Computed values

According to BEEF-vdW, a Zn_In center (site 2 of 2) in ordered Sc₄.₅In₁.₅N (P3̄m1, #164) (on 1 of 6 sublattice sites) has a density of states within about 0.4 eV of the Fermi level of 0.806 states/eV per atom.
At the r²SCAN level, Sb substituting for Sn in TaFe2Sn (Fm-3m) (1 in 8) (remark: not the ground state) shows a density of states within about 0.4 eV of the Fermi level of 0.867 states/eV per atom, a spin polarisation near the Fermi level of -58.47 %, a net spin moment of the cell of 25.3 μB and a largest spin moment on one atom of 2.078 μB.